Simulation summary

* α-cristobalite SiO₂(101) surface with 2.4 OSi(CH3)3 and 2.4 OH groups per nm², O atom (in O4Ru; bonded to Ru, and to C of the surface) of reacted RuO4 (turned into CH3O4Ru (with CH3 from the slab, on Si)), coverage = 0.61/nm2: r2SCAN on r2SCAN+rVV10 geometries (remark: one of several forms of this termination; other products may be lower; less sure, as electrons probably drifted into a level that the hole pulls down) Bader charge of O (with the core hole, counting its charge) -0.58 e, adsorbate's gain of Bader electrons with the core hole (which overstates the charge transfer) 0.35
* alpha-Al₂O₃, Ge_Al–Oᵢ, charge -1, atom: O with 3 Al at 1.87 to 2.13 Å, 1 Ge at 1.88 Å and 4 O at 2.15 to 2.42 Å, part of the defect: r²SCAN Bader charge of O (ground state) -1.51 e, change in the Bader charge of O (from the perfect crystal) 0.17 e
* clean amorphous InGaZnO₄ surface, surface O atom (bonded to Ga, and to Si of the adsorbate; 0.2 Å below the adsorbate-free surface's top heavy atom) beside reacted SiCl4 (split into Cl3Si (on O and Zn) and Cl (on Ga)), coverage = 0.86/nm2: r2SCAN on r2SCAN+rVV10 geometries (remark: one small patch, and a learned potential made the glass; other products may be lower) Bader charge of O (ground state) -1.45 e, Bader charge of O (with the core hole, counting its charge) -0.84 e
* amorphous HfO₂ with a surface OH density of 6.7 nm⁻², surface O atom (bonded to H and Hf, and to Sn of the adsorbate; donating an H bond to O; level with the adsorbate-free surface's top heavy atom) beside intact adsorbed Sn(NMe2)4, coverage = 0.84/nm2: r2SCAN on r2SCAN+rVV10 geometries (remark: one small patch, and a learned potential made the glass; at best metastable, as a reacted form is lower; a bond of the surface opens) Bader charge of O (ground state) -1.33 e, Bader charge of O (with the core hole, counting its charge) -0.82 e
* monoclinic ZrO₂, vanadium substituting for zirconium, charge +1, atom: O with 3 Zr at 2.06 to 2.14 Å, 2.8 Å from the defect: r²SCAN Bader charge of O (ground state) -1.30 e, change in the Bader charge of O (from the perfect crystal) 0.06 e